Formula  Symmetry  Case  Method  Remark  Result
Ta4NbFe  C2/m, monoclinic  -  rMS-RPBEl  -  magnetic moment per atom 0.06 μB per atom
TiTa2Mo  Fm-3m, cubic  -  r²SCAN  -  polycrystalline longitudinal sound velocity 4.687 km/s; isotropic aggregate VS 2.164 km/s; θD^el 282.1 K
TiMoS4  P-6m2  +1% biaxial strain in the (0001) plane  r2SCAN+D3(BJ)  -  cell volume per atom 18.7 Å3/atom
BaCaMnO4  I4mm, tetragonal  -  vdW-DF  doubtful  CBM effective mass 0.41 m0
Cd4S3Se  Pm, monoclinic  sheared by +4.5% between the [100] and [001] axes  PBEsol  -  directional harmonic mean hole mass ⟨1/mh*⟩⁻¹ 0.343 m0; strain-induced change in total energy 2.308 meV/atom; shear stress 0.637 GPa
Bi2Te3  C2/m, monoclinic  1.5 GPa  rev-vdW-DF2  -  largest Bi–ligand distance in the first coordination shell 3.331 Å; ΔV/V0 -4.748 %
MgZn3W4O16  C2, monoclinic  -  PBEsol  -  theoretical minimum direct band gap 2.977 eV
NaLiCuF6  P-31c  -  r²SCAN  -  lattice constant a 5.000 Å; c lattice constant 9.655 Å; crystallographic density Dx 3.296 g cm⁻³; average nearest-neighbor distance 1.897 Å
Pb2Sn2MgS5  R3m, rhombohedral  6 GPa  PBEsol  -  cell volume per atom 21.5 Å3/atom
URuSb2  P4/nmm, tetragonal  -  PET-OMat-S (machine-learned potential)  -  lowest q = 0 optical phonon frequency ν_opt (minus sign if imaginary) 59.21 1/cm
NaBaTiBiO6  F-43m, cubic  (001) biaxial strain, ε∥ = +1%, ε⊥ = 0  SCAN+rVV10  -  theoretical band gap 0.96 eV
Cd3HfSe2Br6  P2_1/c, monoclinic  -  r²SCAN  -  directional harmonic mean hole mass ⟨1/mh*⟩⁻¹ 1.417 m0
Y2GeC  P6_3/mmc, hexagonal  -  SevenNet-l3i5 (machine-learned potential)  -  GH 43.41 GPa; aggregate Young's modulus Y (VRH) 110.4 GPa; single-crystal elastic constant C11 135.0 GPa; single-crystal elastic constant C12 69.35 GPa; single-crystal elastic constant C13 43.66 GPa; single-crystal elastic constant C33 143.9 GPa
Sc2CI2  R-3m, rhombohedral  initial structure: R-3m  SevenNet-l3i5+D3(BJ) (machine-learned potential)  -  cell volume per atom 22.1 Å3/atom
CaCdCu4O6  P21/m  -  SevenNet-l3i5 (machine-learned potential)  -  cell volume per atom 12.6 Å3/atom
GeBi2Te4  R-3m, rhombohedral  [11-20] axis strained uniaxially by -3.6%  TASK  -  CBM effective mass 0.20 m0
Co4Pd3Mn2  C2/m  -  HSE06  -  theoretical band gap 0.00 eV
Co3Al4  I4/mmm, tetragonal  (001) biaxial strain, ε∥ = +1.5%, ε⊥ = 0  rVV10  -  density of states within about 0.2 eV of the Fermi energy 0.525 states/eV per atom; spin polarization P close to the Fermi level -12.76 %; maximum spin magnetic moment on a single atom 1.115 μB; strain-induced change in total energy 5.392 meV/atom; average in-plane stress (tensile positive) 4.315 GPa
Ni2Cu7Sn3  P3m1, trigonal  -  MACE-MPA-0 (machine-learned potential)  -  cell volume per atom 14.0 Å3/atom
C4H6O4  P21/c  -  DSH  -  theoretical minimum direct band gap 8.575 eV
CoAgSn2  P-3m1, trigonal  -  rSCAN  -  theoretical band gap 0.00 eV
CHF3  P6_3, hexagonal  8 GPa  LDA  -  theoretical band gap 10.06 eV
SrHfGe2O6  F-43m  on the lattice of SrHfPb2O6  r²SCAN  doubtful  directional harmonic mean hole mass ⟨1/mh*⟩⁻¹ 1.508 m0
Al3Se2S  P3m1  -  rev-vdW-DF2  -  lowest q = 0 optical phonon frequency ν_opt (minus sign if imaginary) 18.27 1/cm